Computed values

* In₃Ag (No. 194), cobalt dopant on a silver site, 1 in every 6 substituted: PW91 average DOS within approximately ±0.4 eV of the Fermi level 0.470 states/eV per atom